Calculated properties

formula & case & theory & remark & energy required to remove the F atom to a free neutral atom at fixed defect charge +1 [eV] & binding energy of F relative to a free F atom (positive if bound), Fermi level at the VBM of amorphous InGaZnO$_{4}$ [eV] & detachment energy of fluorine as a free atom when the Fermi level lies at midgap of amorphous InGaZnO$_{4}$ [eV] & E$_{b}$(F) at E$_{F}$ = E$_{C}$ of a-InGaZnO$_{4}$ (vs. free F atom, E$_{b}$ > 0 means bound) [eV] \\
\hline
near-interfacial V_O defect with one F atom added, a-SiO$_{2}$ on a-InGaZnO$_{4}$, model #2 & distance from interface 2 into the amorphous SiO$_{2}$: 1.8 Å & r²SCAN & one site in one model; not checked against measurements & 6.97 & 4.52 & 5.27 & 6.03 \\